{"compound": "Nb2Cu intermetallic", "space_group": "#140", "system": "(101) slab, 5.7 Å film", "method": "DFT-PBEsol", "work function Φ [eV]": 4.20}
{"compound": "Ir3Si", "space_group": "I4/mcm", "system": "(101) surface, 4.4 Å film", "method": "DFT (r2SCAN)", "work function Φ [eV]": 5.14}
{"compound": "molybdenum nickel phosphide MoNiP", "space_group": "#62", "system": "(001) slab, 10.4 Å film", "method": "HSEsol", "work function Φ [eV]": 4.10}
{"compound": "Ta2Al intermetallic", "space_group": "#140", "system": "(101) slab, 17.8 Å film", "method": "WC", "work function Φ [eV]": 3.96}
{"compound": "BaAu intermetallic", "space_group": "#62", "system": "(100) slab, 4.1 Å film", "method": "hybrid DFT (HSE06)", "work function Φ [eV]": 2.05}
{"compound": "TaMo3 intermetallic", "space_group": "#129", "system": "(001) slab, 12.7 Å film", "method": "hybrid DFT (HSE06)", "work function Φ [eV]": 3.91}
{"compound": "CaMg4Au2 intermetallic", "space_group": "#136", "system": "(001) slab, 11.1 Å film", "method": "v2-sregTM", "work function Φ [eV]": 3.73}
{"compound": "nickel tin antimonide Ni8Sn2Sb", "space_group": "#71", "system": "(001) slab, 5.5 Å film", "method": "N12", "work function Φ [eV]": 4.22}
{"compound": "TiAu2Al intermetallic", "space_group": "#225", "system": "(110) slab, 11.3 Å film", "method": "MS-PBEl", "work function Φ [eV]": 4.56}
{"compound": "PdAu2Sn6 intermetallic", "space_group": "#12", "system": "(100) slab, 20.2 Å film", "method": "DFT-PBEsol", "work function Φ [eV]": 4.37}
{"compound": "AuBi", "system": "(001) film, about 12 Å thick", "method": "HSE12s+SOC", "remark": "doubtful", "work function Φ [eV]": 4.51}
{"compound": "LaAu3Al3 intermetallic", "space_group": "#59", "system": "(100) slab, 8.8 Å film", "method": "hybrid DFT (HSE06)", "work function Φ [eV]": 4.03}
{"compound": "titanium cobalt silicide TiCoSi4", "space_group": "#166", "system": "(11-20) slab, 3.6 Å film", "method": "HSEsol", "work function Φ [eV]": 4.68}
{"compound": "lanthanum titanium trioxide(100) surface", "space_group": "#12", "system": "13.1 Å film", "method": "optB86b-vdW", "work function Φ [eV]": 2.06}
{"compound": "Pd7Ni5 intermetallic", "space_group": "#12", "system": "(100) slab, 5.4 Å film", "method": "SOGGA", "work function Φ [eV]": 4.96}
{"compound": "iron germanide Fe2Ge", "system": "(110)-oriented film, about 11 Å thick", "method": "BEEF-vdW", "work function Φ [eV]": 4.75}
{"compound": "MgPd4Sn2", "space_group": "R-3m", "system": "(0001) surface, 14.5 Å film", "method": "DFT-PBEsol", "work function Φ [eV]": 4.37}
{"compound": "TaZn8 intermetallic", "space_group": "#139", "system": "(110) slab, 11.6 Å film", "method": "hybrid DFT (HSE06)", "work function Φ [eV]": 4.17}
{"compound": "Mg4Sc3Ag intermetallic", "space_group": "#123", "system": "(110) slab, 12.3 Å film", "method": "hybrid DFT (HSE06)", "work function Φ [eV]": 3.81}
{"compound": "SrAs", "space_group": "P-6m2", "system": "(11-20) surface, 7.2 Å film", "method": "DFT-PBEsol", "work function Φ [eV]": 2.90}
{"compound": "gold indium tin antimonide Au4InSnSb2", "space_group": "#139", "system": "(100) slab, 5.6 Å film", "method": "hybrid DFT (HSE06)", "work function Φ [eV]": 4.42}
{"compound": "Cu8Se", "space_group": "I4/mmm", "system": "(100) surface, 11.7 Å film", "method": "DFT (LDA)", "remark": "doubtful: the cells may differ in a second way, such as a distortion that only some of them made, so their differences needn't come from the stated change", "work function Φ [eV]": 5.03}
{"compound": "YZrBi intermetallic", "space_group": "#139", "system": "(100) slab, 6.4 Å film", "method": "r2SCAN+SOC", "work function Φ [eV]": 3.44}
{"compound": "Ir5RhAl6 intermetallic", "space_group": "#65", "system": "(010) slab, 19.0 Å film", "method": "hybrid DFT (HSE06)", "work function Φ [eV]": 5.16}
{"compound": "TaNbN2", "space_group": "P-62m", "system": "(10-10) surface, 10.3 Å film", "method": "DFT (r2SCAN)", "work function Φ [eV]": 4.37}
{"compound": "AuIn3 intermetallic", "system": "(100)-oriented film, about 10 Å thick, with Ag for the outermost In", "method": "DFT-PBEsol", "remark": "doubtful: the cells may differ in a second way, such as a distortion that only some of them made, so their differences needn't come from the stated change", "work function Φ [eV]": 4.48}
{"compound": "LaY4Al2 intermetallic", "system": "(11-20)-oriented film, about 8 Å thick (on the ordered crystal's own axes), with Ga for the outermost Al", "method": "DFT (LDA)", "work function Φ [eV]": 3.51}
{"compound": "Ba5Zn4Ga intermetallic", "space_group": "#123", "system": "(110) slab, 5.6 Å film", "method": "hybrid DFT (HSE06)", "work function Φ [eV]": 2.35}
{"compound": "CaLa2Ir intermetallic", "system": "(11-20)-oriented film, about 8 Å thick (on the ordered crystal's own axes), with Sr for the outermost Ca", "method": "DFT-PBEsol", "work function Φ [eV]": 2.83}
{"compound": "MgZrAl intermetallic", "system": "(10-10)-oriented film, about 14 Å thick (on the ordered crystal's own axes), with Ga for the outermost Al", "method": "hybrid DFT (HSE06)", "work function Φ [eV]": 3.89}
{"compound": "Ta2Nb2C3", "system": "(11-20) film, about 8 Å thick (on the ordered crystal's own axes), with V for the outermost Ta", "method": "hybrid DFT (HSE06)", "remark": "doubtful", "work function Φ [eV]": 3.74}
{"compound": "Sc5Co2 intermetallic", "space_group": "#15", "system": "(001) slab, 9.5 Å film", "method": "DFT (r2SCAN)", "work function Φ [eV]": 3.34}